crystal, case, theory, Wiberg bond index (WBI) for Rh–N(ligand ring), Rh–OH Wiberg bond index, lowest Wiberg index between rhodium and an aqua ligand, highest WBI among the Rh–H2O bonds
aqueous [Rh(C3H4N2)(OH)(H2O)4]²⁺, "octahedral, singlet, ligand bound by 1 ring N, protonated at ring N; ligand, in any protonation state: pyrazole", ωB97M-V/SMD//B3LYP-D4 with no outer waters, 0.50, 0.59, 0.24, 0.35